Computed values

cyclo[C(CH3)(SiCl3)CHCHCHCH]* on Si-terminated HfSi(210) (b < c < a setting) by optB88-vdW//rev-vdW-DF2 (remark: the same calculation in rev-vdW-DF2 missed its lab check on binding energies) → ΔG_ads (harmonic approximation, 200 °C, 10 Pa) 0.23 eV, ΔG_ads (harmonic approximation, 300 °C, 10 Pa) 0.54 eV, ΔG_ads (harmonic approximation, 400 °C, 10 Pa) 0.84 eV
CH3N(CH3)CHCH2(ads) on Ni2Al3(10-11) with Al termination by r²SCAN+rVV10//rev-vdW-DF2 (remark: the same calculation in rev-vdW-DF2 missed its lab check on binding energies) → ΔG_ads (harmonic approximation, 200 °C, 10 Pa) -0.92 eV, ΔG_ads (harmonic approximation, 300 °C, 10 Pa) -0.61 eV, ΔG_ads (harmonic approximation, 400 °C, 10 Pa) -0.31 eV
C2H2 on Al/Cu-terminated θ-CuAl2(101) by r²SCAN+rVV10//rev-vdW-DF2 (remark: the same calculation in rev-vdW-DF2 missed its lab check on binding energies) → ΔG_ads (harmonic approximation, 200 °C, 10 Pa) -0.98 eV, ΔG_ads (harmonic approximation, 300 °C, 10 Pa) -0.72 eV, ΔG_ads (harmonic approximation, 400 °C, 10 Pa) -0.47 eV
Al(CH3O)(CH3)2 adsorbate on D0₂₃-type ZrAl3(110), Al termination by rev-vdW-DF2 (remark: this method missed its lab check on binding energies; some starts fell apart, so it may be short-lived) → ΔG_ads (harmonic approximation, 200 °C, 10 Pa) -0.48 eV, ΔG_ads (harmonic approximation, 300 °C, 10 Pa) -0.19 eV, ΔG_ads (harmonic approximation, 400 °C, 10 Pa) 0.10 eV